## TiH2P2O6 (space group P-3, trigonal)
DFT-HSE06 results
calculated E_g^dir: 4.87 eV
calculated E_g^SOC: 4.79 eV

## YCaRbBr6 (space group P-31c, trigonal)
DFT-HSE06 results
calculated E_g^dir: 5.82 eV
calculated E_g^SOC: 5.71 eV

## La2UO6 (space group Immm)
DFT-HSE06 results
calculated E_g^dir: 3.35 eV
calculated E_g^SOC: 3.09 eV
calculated smallest direct gap including spin–orbit coupling (SOC): 3.17 eV

## BiCuTeO6 (space group P2/c)
DFT-HSE06 results
calculated E_g^dir: 1.86 eV
calculated E_g^SOC: 1.85 eV